DFT results

[HSE] LiScO₂ in I4₁/amd, No. 141: total magnetic moment per atom = 0.00 μB per atom
[r²SCAN] CaZrIr4Al3 in P4/mmm: total magnetic moment per atom = 0.00 μB per atom
[r2SCAN+rVV10] Mg2InPSe2 in Imm2: total magnetic moment per atom = 0.00 μB per atom
[r²SCAN] NaCu₂Mn₂V₃O₁₂ in C2/c, No. 15 (remark: the magnetic order is undecided): total magnetic moment per atom = 0.40 μB per atom